Simulation summary

| Formula | Symmetry | Method | Result | experimental value |
|---|---|---|---|---|
| SnTaS2 | P63/mmc | HSEsol | calculated density 7.47 g/cm³; energy above the convex hull of competing phases -1 meV per atom | density 7.31 g/cm³ (density from cell, neutron powder diffraction) |
| LiB6S3 | C2/m | DFT (PBE) | calculated density 2.43 g/cm³; atomization energy per atom 5.22 eV atom⁻¹ | - |
| Sc2AgAl3 | P-6m2 | r2SCAN meta-GGA | calculated density 4.18 g/cm³; energy above the convex hull of competing phases 40 meV per atom; atomization energy per atom 4.05 eV atom⁻¹; electronic density of states at the Fermi level N(E_F) 0.59 per eV per atom | - |
| ThNi2Pt3 | P6/mmm | r2SCAN meta-GGA | calculated density 15.57 g/cm³; energy above the convex hull of competing phases 87 meV per atom; atomization energy per atom 6.06 eV atom⁻¹; electronic density of states at the Fermi level N(E_F) 0.72 per eV per atom | - |
| YPtGe | Amm2 | r2SCAN meta-GGA | calculated density 9.47 g/cm³; energy above the convex hull of competing phases 86 meV per atom; atomization energy per atom 5.71 eV atom⁻¹; electronic density of states at the Fermi level N(E_F) 0.67 per eV per atom | - |
| LuBiTe3 | R3m | r2SCAN+D4 | calculated density 7.49 g/cm³; energy above the convex hull of competing phases 23 meV per atom | - |
| SrPt3P | P4/nmm | r2SCAN meta-GGA | calculated density 12.68 g/cm³; energy above the convex hull of competing phases -31 meV per atom; atomization energy per atom 5.38 eV atom⁻¹; electronic density of states at the Fermi level N(E_F) 0.44 per eV per atom | - |
| LiSn2P2 | P-3m1 | r2SCAN meta-GGA | calculated density 4.42 g/cm³; energy above the convex hull of competing phases 77 meV per atom; atomization energy per atom 3.17 eV atom⁻¹; electronic density of states at the Fermi level N(E_F) 0.29 per eV per atom | - |